{"compound": "indium gallium aluminum phosphide In3GaAl2P6", "space_group": "#21", "method": "MS0", "reciprocal of the direction-averaged inverse hole effective mass [m_0]": 0.274}
{"compound": "Cu2CdSiSe2Te2", "space_group": "C2", "system": "-3% uniaxial strain along [001], other dimensions held", "method": "r2SCAN", "reciprocal of the direction-averaged inverse hole effective mass [m_0]": 0.242, "strain energy Es [meV/atom]": 6.213, "uniaxial stress σ (positive in tension) [GPa]": -2.579}
{"compound": "ordered WS0.75Se1.25", "space_group": "#6", "system": "+1.6% (001) biaxial strain, out-of-plane dimension fixed", "method": "rev-vdW-DF2", "reciprocal of the direction-averaged inverse hole effective mass [m_0]": 0.760, "strain energy Es [meV/atom]": 7.373, "avg. in-plane stress (+ = tension) [GPa]": 3.780}
{"compound": "C5BCl2MnO5", "space_group": "#43", "system": "external pressure of 3 GPa", "method": "r2SCAN+rVV10", "remark": "doubtful", "reciprocal of the direction-averaged inverse hole effective mass [m_0]": 6.274}
{"compound": "Sr3HfTiMnO9", "space_group": "P3m1", "system": "on the lattice of Ba3HfTiMnO9", "method": "mBJ", "reciprocal of the direction-averaged inverse hole effective mass [m_0]": 1.524, "maximum atom-resolved spin moment [μ_B]": 2.537}
{"compound": "C16H4F6P2Se2", "space_group": "#2", "method": "vdW-DF", "reciprocal of the direction-averaged inverse hole effective mass [m_0]": 2.742}
{"compound": "ordered Cs1.5Rb0.5KSb", "space_group": "#156", "method": "PBEsol+D3(BJ)", "remark": "doubtful: the gap is so narrow that the bands may be inverted", "reciprocal of the direction-averaged inverse hole effective mass [m_0]": 1.226}
{"compound": "C10H2F4O2Te", "space_group": "#2", "method": "HSE06+D3", "remark": "doubtful", "reciprocal of the direction-averaged inverse hole effective mass [m_0]": 6.093}
{"compound": "ordered Cd0.5Hg0.25Zn0.25S", "space_group": "#6", "system": "biaxial ε∥ = -3%, (001) plane", "method": "PBEsol", "reciprocal of the direction-averaged inverse hole effective mass [m_0]": 0.262, "strain energy Es [meV/atom]": 12.23, "avg. in-plane stress (+ = tension) [GPa]": -2.652}
{"compound": "Ga7N2P5", "space_group": "#119", "system": "+1.5% [001] uniaxial strain", "method": "PBEsol", "remark": "doubtful: the gap is so narrow that the bands may be inverted", "reciprocal of the direction-averaged inverse hole effective mass [m_0]": 0.144}
{"compound": "6H-silicon carbide", "system": "shear strain of +1.5% between the [1-100] and [11-20] directions", "method": "PBEsol", "reciprocal of the direction-averaged inverse hole effective mass [m_0]": 0.705, "median optical excitation energy [eV]": 7.183, "strain energy Es [meV/atom]": 1.381, "shear stress σs [GPa]": 2.821, "experiment": "unstrained SiC (6H, P63mc): hole mass = 1 m_e (single overall value)"}
{"compound": "ordered Cs0.5Na0.5Br", "space_group": "#129", "system": "biaxial ε∥ = +0.75%, (001) plane", "method": "optB88-vdW", "reciprocal of the direction-averaged inverse hole effective mass [m_0]": 1.387}
{"compound": "ordered Al0.8Ga0.2P0.6As0.4", "space_group": "#8", "method": "PBEsol", "reciprocal of the direction-averaged inverse hole effective mass [m_0]": 0.357}
{"compound": "Y2SiCrO8", "space_group": "#82", "method": "mBJ", "remark": "doubtful", "reciprocal of the direction-averaged inverse hole effective mass [m_0]": 5.057}
{"compound": "ordered In0.1Ga0.1Al0.8As0.4P0.6", "space_group": "#6", "system": "+1.5% (001) biaxial strain, out-of-plane dimension fixed", "method": "TASK", "reciprocal of the direction-averaged inverse hole effective mass [m_0]": 0.331}
{"compound": "C26H10N4O4", "space_group": "#2", "method": "r2SCAN+rVV10", "remark": "doubtful", "reciprocal of the direction-averaged inverse hole effective mass [m_0]": 0.823}